Task: estimate the the RPA on a reaction (on r²SCAN's orbitals) result for calcium magnesium silicide (Pnma).
Answer: energy to give off solid Mg by the RPA 0.40 eV per Mg atom

Task: estimate the the RPA on a reaction (on r²SCAN's orbitals) result for Mg4PdPt (I422) (reaction: release_Mg).
Answer: energy to give off solid Mg by the RPA 0.15 eV per Mg atom